Calculated properties

compound; space group; theory; total magnetic moment per atom [Bohr magnetons per atom]
ZnLi2GeS4; #82; HSE; 0.00
kagome metal Bi5Ti3Cs; -; r²SCAN; 0.00